| Crystal | Space group | Case | Method | Remark | Result |
|---|---|---|---|---|---|
| SnHgAg2S4 | I-42m | valence-band holes | r2SCAN + spin-orbit coupling | The undoped crystal's own electrons and holes change the coefficient by 10 μV/K or more up to 10¹⁹ per cm³ at 600 K and up to 10²⁰ at 900 K, and the second set's often at heavier doping and lower temperature too. Those values, of which some even have their sign reversed, hang on the gap, and on giving electrons and holes the same relaxation time. r2SCAN usually makes a gap too narrow. HSE06 gives these bands a gap of 0.96 eV | thermoelectric power at 900 K and a carrier density of 1e+18 cm⁻³ -112 μV/K; thermoelectric power at 900 K and a carrier density of 1e+19 cm⁻³ 38 μV/K; thermoelectric power at 900 K and a carrier density of 1e+20 cm⁻³ 328 μV/K; thermoelectric power at 900 K and a carrier density of 1e+21 cm⁻³ 173 μV/K |
| GaAuSe2 | P42/m | - | r2SCAN+rVV10 | - | Au–Se nearest-neighbor distance 2.42 Å; Ga–Se nearest-neighbor distance 2.45 Å |